First-principles data

Ge(100)-(2×1), with one I on each dimer atom, etch step (*Ge)2(*GeI)GeI + HI(g) → (*Ge)2GeI2 + *GeHI (HI breaking the Ge-Ge dimer bond), 1.28 nm² cell / transition-state theory on rev-vdW-DF2//r2SCAN+rVV10 (remark: r2SCAN+rVV10 missed its lab check on barriers) / log10 of the rate of passage through the TS in s⁻¹ per free site from the gas-phase reactant at 1 Torr and 25 °C: -25.7 / log10 of the rate of passage through the TS in s⁻¹ per free site from the gas-phase reactant at 1 Torr and 250 °C: -13.4 / log10 of the rate of passage through the TS in s⁻¹ per free site from the gas-phase reactant at 1 Torr and 600 °C: -6.7 / common logarithm of the rate coefficient in s⁻¹ for crossing the barrier from the adsorbed state at 25 °C: -19.6 / common logarithm of the rate coefficient in s⁻¹ for crossing the barrier from the adsorbed state at 250 °C: -6.0
α-quartz SiO$_{2}$(10-10) with a vicinal silanol density of 7.6 nm⁻², etch step (*O)3Si(OH) + H2O(g) → (*O)2Si(OH)2 + *OH (H2O breaking the Si-O back bond), 1.31 nm² cell / transition-state theory on HSE06-D3(BJ)//r2SCAN+rVV10 (remark: r2SCAN+rVV10 missed its lab check on barriers) / log10 of the rate of passage through the TS in s⁻¹ per free site from the gas-phase reactant at 1 Torr and 25 °C: -23.3 / log10 of the rate of passage through the TS in s⁻¹ per free site from the gas-phase reactant at 1 Torr and 250 °C: -12.6 / log10 of the rate of passage through the TS in s⁻¹ per free site from the gas-phase reactant at 1 Torr and 600 °C: -6.7 / common logarithm of the rate coefficient in s⁻¹ for crossing the barrier from the adsorbed state at 25 °C: -22.2 / common logarithm of the rate coefficient in s⁻¹ for crossing the barrier from the adsorbed state at 250 °C: -7.4 / common logarithm of the rate coefficient in s⁻¹ for crossing the barrier from the adsorbed state at 600 °C: 0.5